{"formula": "clean (100) surface of silicon with p(2×2) ordering of buckled dimers", "case": "O atom (in OH; bonded to H, and to Si of the surface; one of 2 alike) of reacted H2O2 (split into 2 × OH (on Si)), coverage 0.85 per nm²", "xc": "HSE06 ΔSCF on r2SCAN+rVV10 geometries", "remark": "not checked against measurements; other products may be lower", "O 1s XPS chemical shift vs. O bonded to both H and O in the free H2O2 molecule [eV]": -3.91}